With PBE+rVV10L, we obtain for a (110)-oriented MnRhP4 surface (P2/m) (4.8 Å film) (remark: doubtful) a theoretical bandgap energy of 0.0 eV. Calculations on a (110)-oriented BeZnO2 surface (I-42d) (7.6 Å film) with GGA-PBE yield a ⟨dNN⟩ of 1.692 Å, a film thickness t from the outermost nuclear positions of 6.429 Å and a minimum distance between any two atoms of 1.537 Å.